Task: estimate the r²SCAN-D4//ωB97X-D3(BJ) result for the gas-phase ion-pair formation e⁻ + AlMe2(dmae) → AlMe2⁻ + dmae⁺ (rearranged) + e⁻ (dmae: 2-dimethylaminoethoxo) (remark: not checked against measurements).
Answer: thermochemical onset at 0 K 9.93 eV

Task: estimate the r²SCAN+rVV10//rev-vdW-DF2 result for adsorbed CHCCHCO on Ru(101̄1) (remark: the same calculation in rev-vdW-DF2 missed its lab check).
Answer: E_ad (negative = bound) -5.79 eV and E_form (ref. CH₄(g), H₂O(g), H₂(g)) 3.70 eV

Task: estimate the r²SCAN+rVV10 with PBEsol's Born charges and ε∞ result for LaScO₃ crystallized in a perovskite lattice (pseudomorphic (001) layer, in-plane strain ε_xx = ε_yy = -3%, P21/m, pseudocubic axes b ≥ a, one domain, constant-strain conditions at 0 K) (remark: not checked against measurements).
Answer: ⟨ε_s⟩ 27.6, total (electronic + ionic) out-of-plane dielectric constant 34.1, a-axis static dielectric constant 23.5, total (electronic + ionic) dielectric constant along b 25.3 and static permittivity ε_c 34.1

Q: What does optB88-vdW//rev-vdW-DF2 give for IrSi(011) surface (space group Pnma) (outer planes as cut: Ir2/Ir2/Si2/Si2 at depths of 0.0/0.3/1.1/2.1 Å, axes: 5.6 × 3.3 × 6.3 Å) (remark: not checked against measurements)?
A: The specific surface energy (at mid-range chemical potentials) is 2.76 J/m^2.

Task: estimate the optB88-vdW//rev-vdW-DF2 result for CH3CCH adsorbed on Al-terminated RuAl(100) (remark: the same calculation in rev-vdW-DF2 missed its lab check; the program warned about an electronic state).
Answer: E_ad (negative = bound) -1.75 eV and formation energy (reference species: CH₄(g), H₂(g)) 3.02 eV

Q: What does harmonic transition-state theory on optB88-vdW//rev-vdW-DF2 give for CCHCH₂CH(O)CHC* → CCHCH(O)CH₂CC* + H* on W(110) (remark: the same calculation in rev-vdW-DF2 missed its lab check on barriers)?
A: The log10 of the forward rate coefficient in s⁻¹ at 200 °C is 7.8, the log10 of the forward rate coefficient in s⁻¹ at 300 °C is 8.7, the log10 of the forward rate coefficient in s⁻¹ at 400 °C is 9.4 and the log10 of the reverse reaction rate per site in s⁻¹ at unit coverages and 300 °C is 0.6.

Q: What does PBE0-D3(BJ)//ωB97X-D3(BJ) give for the dissociative attachment process e + TaCl₂Br → Cl⁻ + TaClBr in the gas phase (remark: not checked against measurements; a ground state's spin is unsure)?
A: The thermochemical onset at 0 K is 1.20 eV.

Task: estimate the r²SCAN result for an O atom (bonded to 1 In and 2 Ga; 3.76 Å from the defect) at interstitial H (charge -1; as a hydroxyl; nearest metals Zn at 2.4 Å, Zn at 2.4 Å, Ga at 2.6 Å, In at 2.9 Å and In at 3.5 Å) in amorphous InGaZnO4 of low density (5.24 g/cm³) (remark: such values missed their lab check; a learned potential made the glass; it may ionize in a larger cell; metals trap two of the electrons, and in HSE06 such forms are almost never as stable as charge +1).
Answer: ¹⁷O quadrupole coupling constant (C_Q) 4.96 MHz and η_Q 0.61